gas-phase dissociative ionization e⁻ + MoMe2 → MoMe⁺ + CH3 + 2 e⁻ by PBE0-D3(BJ)//ωB97X-D3(BJ) (remark: not checked against measurements) -> thermodynamic threshold energy at 0 K 9.63 eV
Al(C2H5)2(hfac) adsorbed on Al-terminated θ-CuAl2(001), hfac: hexafluoroacetylacetonate by optB88-vdW//rev-vdW-DF2 (remark: the same calculation in rev-vdW-DF2 missed its lab check) -> adsorption energy (negative values indicate binding) -2.82 eV, ΔEf (vs. Al(s), CH4(g), H2O(g), HF(g), H2(g)) 7.36 eV
reaction 3 Ir(s) + SiH(CH3)3(g) → Ir3Si(s) + 1/2 C(s) + 5/2 CH4(g) by optB88-vdW//rev-vdW-DF2 (remark: not checked against measurements) -> E_elec(products) − E_elec(reactants) -1.65 eV, free energy of reaction, ΔGr, at 200 °C and a partial pressure of 1 bar for each gas -2.38 eV, free energy of reaction, ΔGr, at 300 °C and a partial pressure of 1 bar for each gas -2.53 eV, free energy of reaction, ΔGr, at 400 °C and a partial pressure of 1 bar for each gas -2.67 eV
a-InGaZnO (In:Ga:Zn = 1:3:6), Zn atom (bonded to 4 O; 2.61 Å from the defect) at an O vacancy (charge +2; the missing O was bonded to 4 Zn; nearest metals Zn at 2.2 Å, Zn at 2.3 Å, Zn at 2.5 Å, Zn at 2.6 Å and Zn at 2.7 Å) by r²SCAN (remark: not checked against measurements; a learned potential made the glass; without the cell's charged background, about 0.2 eV higher per unit of positive charge; with the core hole its sign may differ) -> initial-state Zn 1s binding energy relative to the average for zinc in the defect-free film 0.64 eV, defect-induced initial-state shift in the Zn 1s binding energy of the same atom 0.83 eV
H-terminated Si(001)-(2×1) apart from the reaction site, with one Sb atom in the nearest equivalent top-layer site not bonded to the reaction site, reaction Si2H6(g) → SiH3* + SiH3* (dissociative adsorption) at the two atoms of one dimer (bare Si and bare Si), Sb not H-terminated, 2.36 nm² slab cell by transition-state theory on HSE06-D3(BJ)//r2SCAN+rVV10 (remark: r2SCAN+rVV10 missed its lab check on barriers) -> common logarithm of the rate constant in s⁻¹ for the adsorbed reactant to cross the barrier at 800 °C 10.3, common logarithm of the rate constant in s⁻¹ for the adsorbed reactant to cross the barrier at 1000 °C 10.7
Sb-doped Si (Fd-3m, 3.12 at.% substitutional Sb, 1.5×10²¹ cm⁻³), neutral dopants on a regular lattice, r2SCAN cell of the dopant-free crystal, SOC off by TASK on r2SCAN geometries (remark: not checked against measurements) -> relative band velocity at EF (doped/undoped, with the dopant-array band-folding correction) 1.01, spectral weight of the band crossing EF after unfolding 97 %, Sb character of the band at the Fermi surface 8.2 %, pre-doping band weight on the replaced atom at EF 3.1 %
CC(O)CHC(CF3)O/Ru(0001) by rev-vdW-DF2 (remark: this method missed its lab check) -> E_f (vs. CH4(g), H2O(g), HF(g), H2(g)) 7.09 eV
a-HfO2 (6.7 OH/nm²), reaction MoCl5 → MoCl4* + Cl* at a full inhibitor layer of aniline (bound by aniline + OH* → C6H6N* + H2O; 4.2 per nm²), 1.19 nm² surface unit cell by HSE06-D3(BJ)//r2SCAN+rVV10 (remark: not checked against measurements; an unconfirmed saddle; one patch of a glass that a learned potential made) -> apparent activation energy relative to the separated reactants 0.54 eV, change in transition-state energy on inhibition, inhibited minus uninhibited, most favourable site on each surface 3.43 eV
gaseous V(O)Me2⁻, triplet, anion of: dimethyloxovanadium by ωB97X-D3(BJ) -> d(V–O) 1.620 Å, distance between the central V atom and a coordinating C atom 2.158 Å, C–V–C angle 117 °, C-V-O bond angle 121 °
ScPtSi [Pnma], geometry optimized at the r²SCAN level, axis convention b < a < c by r2SCAN + Boltzmann transport with a constant mean free path (remark: not checked against measurements) -> Δρ⊥/ρ0 (orbital, averaged over three axes, Bλ = 100 T·nm) 1.8 %, Δρ⊥/ρ0 (orbital, averaged over three axes, Bλ = 1000 T·nm) 39 %, orbital Δρ/ρ (B ∥ I, three-axis average, Bℓ = 100 T nm) 1.1 %, orbital Δρ/ρ (B ∥ I, three-axis average, Bℓ = 1000 T nm) 20 %
Hf-substituted perovskite SrTiO3 (7 Hf on Ti sites per 8 formula units), one stress-free quasi-random supercell, space group: P-1, pseudocubic axes: a ≤ b ≤ c, single domain, temperature: 0 K, strain: fixed by r2SCAN+rVV10 with PBEsol's Born charges and ε∞ (remark: this method missed its lab check; omits the quantum motion that keeps real SrTiO3 non-polar) -> smallest principal value of the zero-frequency dielectric tensor 37.8, middle eigenvalue of ε_static 39.5, highest principal value of the static permittivity tensor 49.2
amorphous phase of InGaZnO4 (270 K/ps quench), Zn atom (neighbours O at 1.97, 1.99, 2.08, 2.11 and 2.27 Å; H at 1.83 Å; nearest metal Zn at 3.12 Å; 1.83 Å from the defect) at interstitial H (charge 0; as H on metal; nearest metals Zn at 1.8 Å, Ga at 2.0 Å, Zn at 2.7 Å, In at 3.1 Å and Ga at 3.1 Å) by HSE06 on r2SCAN geometries (remark: a learned potential made the glass; the structure isn't a minimum in HSE06; the isotropic part lacks core polarization; this form is never the stable one in HSE06) -> A_iso(⁶⁷Zn) -44.9 MHz, ⁶⁷Zn HFC tensor principal value of least magnitude -32.0 MHz, ⁶⁷Zn hyperfine principal value (intermediate in magnitude) -45.6 MHz, largest-magnitude principal component of the zinc-67 hyperfine interaction -57.1 MHz
surface-bound SiHCl3 on silicon-terminated tetragonal WSi2(112) by optB88-vdW//rev-vdW-DF2 (remark: the same calculation in rev-vdW-DF2 missed its lab check) -> adsorption energy (negative values indicate binding) -0.50 eV, ΔEf (vs. HCl(g), SiH4(g), H2(g)) -3.00 eV
amorphous indium zinc oxide with an atomic In:Zn ratio of 2:1, Zn atom (bonded to 4 O at 1.93 to 2.01 Å), no defects, quench #1 by r2SCAN with semicore states (remark: such values missed their lab check; a learned potential made the glass; the sign means little, as η is near 1) -> ⁶⁷Zn quadrupole coupling constant (C_Q) -18.9 MHz
Cu(cod) adsorbed on Cu(111), cod: 1,5-cyclooctadiene by rev-vdW-DF2 -> net adsorbate charge (Bader partitioning of the electron density) 0.34 e, work function change upon adsorption at one adsorbate per 0.9 nm² -1.64 eV, top harmonic vibrational frequency of the adsorbed species 3030 cm^-1
TaC [Fm-3m], randomly distributed substitutional O on C sites, c = 12.0/100 per lattice site, or 24% relative to C sites only by GGA-PBEsol -> D_calc 14.5 g/cc, volumetric strain with respect to the ideal crystal with an equal number of sites (error bar of at least 0.5 percentage points) 1.2 %